{"compound": "inward diffusion of B at the Al-terminated θ-CuAl2(001) surface", "system": "1.4 B atoms/nm², from its most stable site up to 2.15 Å deep to that 2.15 to 5 Å deep", "method": "BEEF-vdW on rescaled rev-vdW-DF2 geometries", "remark": "not checked against measurements", "Ea (overall, without ZPE) [eV]": 0.34}
{"compound": "α-quartz SiO2", "space_group": "P3221", "system": "C on O's site next to a vacancy of O, net spin 0 μB at charge +2 and 1 μB at charge +1", "method": "HISS", "remark": "an unsure charge correction; this method missed its lab check", "charge-state transition level (+/2+) referenced to the VBM [eV]": 1.66, "charge-state transition level (+/2+) under the CBM [eV]": 7.31}
{"compound": "MgSiO3 glass", "system": "one triplet O2 molecule, at one cell's lowest site, centred 2.6 Å from the nearest atom of the undisturbed glass, closest contact O to Mg 2.31 Å, at rest", "method": "r2SCAN+rVV10", "remark": "a learned potential made the glass; bonds of the glass change; the search can miss sites where the gas takes an electron or reacts", "q_Bader(molecule) [e]": -0.09, "ratio of the molecule's spin magnetic moment to its gas-phase value": 0.97, "intramolecular bond distance [Å]": 1.230, "largest shift in position of a host atom [Å]": 0.68, "strain energy stored in the glass [eV]": 0.10}
{"compound": "reaction H2* + Cl* → HCl* + H* on Si-terminated MnP-type RhSi(011) (axes b < a < c) precovered with 8.8 Cl per nm²", "system": "1.58 nm² cell", "method": "r2SCAN+rVV10//rev-vdW-DF2", "remark": "the same calculation in rev-vdW-DF2 missed its lab check on clean surfaces' barriers; it binds differently on the clean surface", "ΔEa,app (covered − clean), with gas-phase reference states [eV]": 0.50}
{"compound": "Pca2₁ ZrO2 with 6.25% Ce on the cation sites", "system": "(111) film at +1% biaxial strain, one quasi-random Zr30Ce2O64 cell, uniform polarization reversal with the polar and spacer layers swapping roles", "method": "r2SCAN+rVV10", "mean anion displacement between the two polarization states, relative to the cations [Å]": 0.537, "effective anion charge averaged over the switching path [e]": -1.96}
{"compound": "titanium aluminum carbide Ti2AlC", "space_group": "P6_3/mmc", "system": "Sb-on-C substitution (Sb_{C})", "method": "r2SCAN", "remark": "not checked against measurements", "Sb impurity formation energy, referenced to bulk Sb and diamond [eV]": 6.79}
{"compound": "Si:Cd (Fd-3m, [Cd] = 3.9×10²⁰ cm⁻³, 0.781% of Si sites)", "system": "periodic array of neutral dopants, at the undoped r2SCAN lattice, no spin-orbit coupling", "method": "TASK on r2SCAN geometries", "remark": "not checked against measurements; its carriers are neither clearly free nor bound", "energy shift of the bottom of the conduction band on doping, with the cores of the host atoms lined up [eV]": 0.036, "Bloch character retained by the conduction band edge [%]": 98, "CBM weight on Cd [%]": 0.6, "Ec(minority spin) − Ec(majority spin) [eV]": 0.010}
{"compound": "1H-WSe2 monolayer (free-standing) with two nearest-possible Se vacancies on opposite faces, plus one H atom", "system": "at the transition state for passing through", "method": "r2SCAN+rVV10", "theoretical gap between the highest occupied and lowest unoccupied states at Γ for a sheet supercell of 79 atoms [eV]": 0.45}
{"compound": "gaseous GeH2F", "system": "name: fluorogermyl radical", "method": "G0W0@ωB97X-D3(BJ)//ωB97X-D3(BJ)", "remark": "not checked against measurements", "binding energy of the occupied level numbered 1 from the HOMO, degenerate sets counted once [eV]": 9.4, "binding energy of the occupied level numbered 2 from the HOMO, degenerate sets counted once [eV]": 12.5, "binding energy of the occupied level numbered 3 from the HOMO, degenerate sets counted once [eV]": 13.0, "binding energy of the occupied level numbered 4 from the HOMO, degenerate sets counted once [eV]": 14.5, "binding energy of the occupied level numbered 5 from the HOMO, degenerate sets counted once [eV]": 14.9, "binding energy of the occupied level numbered 6 from the HOMO, degenerate sets counted once [eV]": 15.0}
{"compound": "the second transition state in the aqueous oxidation of the Si-Ge bond of SiH2(GeH3)-GeH3 (a cluster model of SiGe) by HO2⁻", "system": "4 further explicit waters, etchant at 1 mol/L, multistep oxidation; at this point: Ge-O forms, Si-Ge breaks, O-O breaks and H transfer", "method": "ωB97M-V/SMD//B3LYP-D4", "Wiberg bond index (WBI) for the Si-Ge bond to the departing group": 0.55, "net atomic charge of the silicon centre from intrinsic atomic orbitals [e]": 0.67, "IAO charge q(Ge) of the leaving atom [e]": 0.04}
{"compound": "homogeneous gas-phase protolytic reaction between RuF5 and HCl producing RuClF4 and HF", "method": "r2SCAN-D4//ωB97X-D3(BJ)", "remark": "the same calculation in ωB97M-V missed its lab check on activation energies; the saddle lies below the separated products", "ΔH_act at 298 K (quartet PES, separated reactants as zero) [kJ mol⁻¹]": -70.5}
{"compound": "breaking of the Si-O bond of Si(OH)F2-OH by HF and HCl together in aqueous medium", "system": "3 further explicit waters, etchant at 1 mol/L, its parts already together, associative path", "method": "PBE0-D3(BJ)/SMD//B3LYP-D4", "remark": "this method missed its lab check; the change with temperature is unreliable", "per-bond log10 TST rate (rate in s⁻¹) for 1 M preassociated etchant at T = 80 °C": 5.1}
{"compound": "β-Si3N4", "space_group": "P63/m", "system": "Al on Si's site next to Al on Si's site, charge -1, spin 1/2, about Cs symmetry, nucleus: Si with 4 N at 1.72 to 1.73 Å, 1.73 Å from the atom with the most spin", "method": "HSE06", "remark": "the isotropic part lacks core polarization", "²⁹Si isotropic hyperfine coupling constant [MHz]": 30.1, "axial spin-dipolar term b of the ²⁹Si A-tensor (A∥ = a_iso + 2b) [MHz]": 0.38}
{"compound": "diffusion of the pair of substitutional Cl and a vacancy on Ti sites along the (011) twin boundary in C54 TiSi2", "system": "with a the shortest axis and c the longest", "method": "r2SCAN", "remark": "not checked against measurements; the defect's lowest form includes an antisite, and might come apart", "defect segregation energy with respect to bulk TiSi2 (negative = bound) [eV]": -0.84}
{"compound": "wurtzite ZnO", "space_group": "P63mc", "system": "Ir on Zn's site, charge +1, spin 1, about Cs symmetry, nucleus: O with 3 Zn at 1.96 to 1.99 Å and 1 Ir at 2.14 Å, 2.14 Å from the atom with the most spin", "method": "HSE06", "¹⁷O principal hyperfine coupling constant (smallest in magnitude) [MHz]": -35.7, "¹⁷O principal hyperfine coupling constant (middle by magnitude) [MHz]": -48.0, "largest-magnitude principal value of the ¹⁷O hyperfine tensor [MHz]": -68.9, "core-polarisation term of the isotropic ¹⁷O HFCC [MHz]": 12.1}
{"compound": "an O vacancy near the interface of amorphous ZrO2 on amorphous Al2O3", "system": "0.1 Å into the amorphous Al2O3 from interface 1", "method": "HISS", "remark": "one site in one model; shallow levels aren't counted; the defect moves or rebonds away from this site; a lower structure may be missing", "stable defect charge at EF − EV = 0, with EV that of a-ZrO2 [e]": 2, "q at EF = E_CBM of amorphous ZrO2 [e]": -2}
{"compound": "a-Sn-Zn-O (Sn:Zn = 1:1) containing an H_i defect", "system": "charge -1, as a hydroxyl whose O is bonded to Sn at 2.06 Å, Zn at 2.11 Å, Sn at 2.51 Å, with the next O 2.48 Å from H", "method": "r2SCAN", "remark": "a learned potential made the glass; this method's wavenumbers just missed their lab check", "harmonic O-H stretching frequency [cm⁻¹]": 3497, "d_O-H [Å]": 0.973, "Bader charge of H [e]": 0.54}
{"compound": "amorphous 2:2:1 indium-gallium-zinc oxide", "system": "H atom (of a hydroxyl; nearest O at 0.970 and 2.17 Å; its O has In at 2.17 Å (which has 5 O), In at 2.28 Å (6 O)) at interstitial H (charge -1; as a hydroxyl; nearest metals In at 2.6 Å, Ga at 2.7 Å, In at 2.8 Å, Ga at 2.8 Å and In at 2.8 Å)", "method": "HSE06 on r2SCAN geometries", "remark": "such values missed their lab check, which had only other elements; a learned potential made the glass; metals trap two of the electrons, and in HSE06 such forms are almost never as stable as charge +1; includes a lasting rearrangement of the glass", "electric quadrupole coupling constant C_Q of the ²H nucleus [MHz]": 0.287, "quadrupole asymmetry parameter η": 0.06}
{"compound": "(001)-oriented ferroelectric PbTiO3 film (P4mm) sandwiched between short-circuited cobalt-terminated CoAl(001) electrodes", "system": "16 cation planes thick, ending in TiO2 below and PbO above, CsCl-type CoAl strained to fit the film, abrupt single-domain model, polarized toward the top interface, planes counted from the interface that the polarization points away from", "method": "r2SCAN+rVV10", "remark": "not checked against measurements", "DOS at the Fermi level in cation layer 1 [per eV per cation]": 0.12, "DOS at the Fermi level in cation layer 2 [per eV per cation]": 0.015, "DOS at the Fermi level in cation layer 3 [per eV per cation]": 0.0061, "DOS at the Fermi level in cation layer 4 [per eV per cation]": 0.00045, "DOS at the Fermi level in cation layer 5 [per eV per cation]": 0.00018, "DOS at the Fermi level in cation layer 6 [per eV per cation]": 1.3e-05}
{"compound": "a-ZrO2 between two TiN(001) contacts (5.2 extra O/nm²)", "system": "O atom (bonded to 3 Zr at 2.00 to 2.25 Å; 1.9 Å from the defect's centre; 5.3 Å into the amorphous ZrO2 from the electrode's outer plane) at an O vacancy (4.1 Å into the amorphous ZrO2 from the electrode's outer plane) in a stack", "method": "LAK ΔSCF on r2SCAN geometries", "remark": "atoms' shifts narrowly missed their lab check; one small model of the interface; includes a wider rearrangement of the stack; atoms move off their sites; a lower structure may be missing; the shift's zero is unsure by a few tenths of an eV", "O 1s XPS chemical shift from the mean binding energy 3–5.5 Å from the metal electrode in defect-free amorphous ZrO2 [eV]": -0.09}
{"compound": "a single Cr adatom on Hf(0001)", "method": "transition-state theory on PBEsol", "remark": "the same calculation in r2SCAN+rVV10 missed its lab check on barriers; only a scale, as the barrier is under 3 kT", "hopping rate per path in the easiest direction at 25 °C [s⁻¹]": 2.7e+11, "hopping rate per path in the easiest direction at 100 °C [s⁻¹]": 4e+11, "hopping rate per path in the easiest direction at 250 °C [s⁻¹]": 6.2e+11, "hopping rate per path in the easiest direction at 400 °C [s⁻¹]": 7.9e+11}
{"compound": "amorphous indium-gallium oxide (1:5 In:Ga)", "system": "Ga atom (bonded to 5 O; 3.92 Å from the defect) at an O vacancy (charge +2; the missing O was bonded to 1 In and 2 Ga; nearest metals Ga at 2.1 Å, Ga at 2.4 Å, In at 2.5 Å, Ga at 3.6 Å and Ga at 3.6 Å)", "method": "r2SCAN", "remark": "such values missed their lab check; a learned potential made the glass; includes a lasting rearrangement of the glass; the sign means little, as η is near 1", "⁷¹Ga C_Q [MHz]": 13.0, "quadrupole asymmetry parameter η": 0.92}
{"compound": "bare (10-10) face of GaN", "system": "N atom (bonded to N and O) of intact adsorbed N2O, coverage 1.01 per nm²", "method": "PBEsol ΔSCF on r2SCAN+rVV10 geometries", "remark": "not checked against measurements; less sure, as electrons probably drifted into a level that the hole pulls down", "core-level N 1s binding-energy shift (relative to N bonded to N and O in gaseous N2O) [eV]": -6.95}
{"compound": "isolated slab with 3 metal-atom layers built from bulk ferroelectric Pca21 ZrO2 in the (100) orientation", "system": "polar axis c, bare", "method": "r2SCAN+rVV10", "remark": "not checked against measurements; it may have no barrier to the lower form; only metastable", "σ_surf along the 5.06 Å cell vector (tension-positive convention) [N/m]": -0.79, "surface stress τ transverse to the 5.06 Å unit-cell edge (τ > 0 tensile) [N/m]": 0.10, "shear surface stress abs(f12) (axis 1 along the 5.06 Å lattice vector) [N/m]": 3.66}